We ran r2SCAN shifted to the HSE06 gap with spin–orbit coupling on thallium lead bromide (Tl2PbBr4) in Pbam, #55 and found that its photon energy at which the direct absorption coefficient reaches 1 μm⁻¹ is 3.06 eV, its calculated absorption onset energy minus bandgap is 0.18 eV, its photon energy at which the direct absorption coefficient reaches 10 μm⁻¹ is 3.47 eV, its direct absorption coefficient at 589 nm is 0.00 per μm and its theoretical maximum power conversion efficiency of a 0.5 μm thick solar cell from direct absorption is 4.1 %.
We ran r2SCAN shifted to the HSE06 gap on sodium rhenium fluoride (NaReF8) in P4/nmm, #129 and found that its photon energy at which the direct absorption coefficient reaches 1 μm⁻¹ is 3.95 eV, its calculated absorption onset energy minus bandgap is 0.39 eV, its photon energy at which the direct absorption coefficient reaches 10 μm⁻¹ is 4.44 eV, its direct absorption coefficient at 589 nm is 0.00 per μm and its theoretical maximum power conversion efficiency of a 0.5 μm thick solar cell from direct absorption is 0.2 %.